First-principles data

compound; symmetry; case; method; result; experiment
Bi4MgO8; #2; -; DD-r2SCANH with spin-orbit coupling; calculated band gap 1.97 eV; -
chalcopyrite copper indium telluride; -; -; an optimally tuned hybrid with spin-orbit coupling; calculated band gap 0.89 eV; band gap = 0.96 eV
C2N2 (ethanedinitrile); #61; scheme: MBD, parts: molecules; HSE06+TS (on r2SCAN+rVV10's structures); lattice energy in HSE06+TS 32.7 kJ/mol; -
Hf2Ti2N3; R-3m; -; r²SCAN; "shear modulus 133 GPa; Young's modulus 335 GPa"; -
sulvanite Cu3NbTe4; #215; -; r²SCAN; bulk modulus 34 GPa; -
Fe5Ir3(111) surface; #65; -; r²SCAN; surface energy 2.58 J/m2; -
Sr2SiTe2Se2; P21/m; -; r2SCAN+rVV10; volume 30.2 Å³/atom; -
MoB3; R-3m; -; GGA-PBEsol; magnetic moment 0.00 μB/atom; -
Heusler Ni2HfAl; Fm-3m; (211) surface, no spin; GGA-PBEsol; surface energy 2.30 J/m2; -
Ti5Ga3Al; #193; -; r²SCAN; formation energy -0.46 eV/atom; -
alpha-tungsten monoboride; -; -; r²SCAN; magnetic moment 0.00 μB/atom; -
CdZnGe2As4; #82; -; evGW0; calculated band gap 0.80 eV; -